When a-Ni<sub>0.5</sub>Ta<sub>0.1</sub>B<sub>0.4</sub> is calculated with r²SCAN (remark: a learned potential made the glass), the mass density is 9.166 g/cm³, the mean number of nearest neighbours is 11.2, the mean nearest-neighbour bond distance is 2.341 Å and the formation energy is -0.210 eV/atom.

When amorphous Zn80In11Si9 oxide is calculated with r²SCAN+rVV10 (remark: a learned potential made the glass), the mass density is 5.453 g/cm³, the Young's modulus of elasticity is 92.8 GPa, the average cation coordination number is 4.34, the mean nearest-neighbour bond distance is 1.982 Å and the formation energy is -1.75 eV/atom.